DFT results

compound & space group & case & method & result \\
\hline
monoclinic ZrPdS4 & P2/m & biaxial ε∥ = +2.4%, (100) plane & B3LYP & calculated band gap 1.0 eV \\
CuCdSnO3 & P4mm & - & r²SCAN+D3(BJ) & mass density 7.293 g/cm³; mean nearest-neighbour distance 2.091 Å; a 3.804 Å; lattice constant c 10.79 Å; average Cu-site bond length (4 nearest neighbors) 1.921 Å \\